First-principles data

Q: What does PBEsol (partly with r²SCAN force constants) + T-matrix and Boltzmann transport give for a Ni-for-Ga substitution (NiGa) in zinc-blende gallium arsenide (charge state -1, 2 unpaired electrons, free-carrier scattering neglected, defect concentration 1 × 10²⁰ cm⁻³) (remark: the same calculation in r2SCAN missed its lab check on dopants that give free carriers; the defect's scattering is probably a little low; leaves out scattering by the defect's spin or reorientation; from a small supercell, whose images affect the defect strongly; sensitive to a small gap between the defect's levels)?
A: The average inverse relaxation time for phonon-defect scattering at 0.5 THz (force-constant change ΔK only) is 0.53 ns⁻¹, the average inverse relaxation time for phonon-defect scattering at 1 THz (force-constant change ΔK only) is 49 ns⁻¹, the average inverse relaxation time for phonon-defect scattering at 1.5 THz (force-constant change ΔK only) is 85 ns⁻¹, the average inverse relaxation time for phonon-defect scattering at 2 THz (force-constant change ΔK only) is 39 ns⁻¹, the average inverse relaxation time for phonon-defect scattering at 3 THz (force-constant change ΔK only) is 32 ns⁻¹ and the average inverse relaxation time for phonon-defect scattering at 4 THz (force-constant change ΔK only) is 5.1 ns⁻¹.